Ga₃PSe₃ (space group Pmn2₁, #31), T = 600 K
functional: r2SCAN
κph ∥ a: 5.4 W m⁻¹ K⁻¹
κL along b: 2.0 W m⁻¹ K⁻¹
lattice part of the thermal conductivity along c: 2.6 W m⁻¹ K⁻¹

CuMg2O3 (space group C2/m), at 300 K
functional: r2SCAN
κph: 17 W m⁻¹ K⁻¹
κL (isotopically pure): 17 W m⁻¹ K⁻¹
lattice thermal conductivity at a grain size of 100 nm: 9.3 W m⁻¹ K⁻¹
lattice thermal diffusivity: 5.0 mm²/s
ρc_v: 3.40 MJ/(m³ K)
Cv-weighted anharmonic phonon linewidth as % of frequency: 1.6